Calculated properties

- anorpiment (arsenic(III) sulfide), (001) face, terminated by S over As, S, As, S and S: r2SCAN+rVV10 work of cleavage 19.0 meV/Å^2, half the trace of the surface stress tensor (tensile positive) -0.1 N/m